{"formula": "ScNi2B2C", "sg": "I4/mmm", "xc": "LDA (VWN)", "D(E) averaged from about 0.4 eV below to about 0.4 eV above E_F [states/eV per atom]": 0.446}
{"formula": "NiNa2S2", "sg": "Ibam", "xc": "PET-OMat-S (machine-learned potential)", "remark": "not the ground state", "VRH shear modulus G [GPa]": 15.56, "Hill-averaged Young's modulus [GPa]": 40.83, "VRH Poisson's ratio": 0.312, "polycrystalline longitudinal sound velocity [km s⁻¹]": 4.490, "isotropic aggregate V_S [km s⁻¹]": 2.348, "θ_D from the mean sound velocity [K]": 288.8}